First-principles data

MoSi₂(10-11) surface reaction SiBr₄* → SiBr₃* + Br* (hexagonal crystal structure, Si-terminated slab); RPBE//rev-vdW-DF2 (remark: not checked against measurements; the surface itself rearranges); reaction energy (each species adsorbed separately): -0.34 eV